Simulation summary

* the reaction HCl* → Cl* + H* on Al-terminated θ-CuAl2(001) precovered with 9.6 Cl per nm², 1.46 nm² cell: r2SCAN+rVV10//rev-vdW-DF2 (remark: not checked against measurements; the surface itself rearranges; an adsorbed state may be short-lived; the layer has a lower arrangement that the search missed; may include a further rebuilding of the surface) reaction energy E_rxn, non-interacting separate adsorbates -1.01 eV